First-principles data

When CH<sub>3</sub>CH<sub>2</sub>I(ads) → C<sub>2</sub>H<sub>5</sub>(ads) + I(ads) on Ir(111) at a Cl precoverage of 7.8 nm⁻² (cell cross-section 1.03 nm^2) is calculated with harmonic transition-state theory on rev-vdW-DF2 (remark: this method missed its lab check on clean surfaces' barriers; the layer rearranges into a higher form than its reference, and a lower one may exist; the barrier may be too high, as the path starts above the reactants' lowest state; the search may have missed a lower arrangement of the layer; a lower path, on which other bonds change too, may exist), the log10 of the site-normalized backward rate constant in s⁻¹ at unit coverages, 300 °C is -1.7.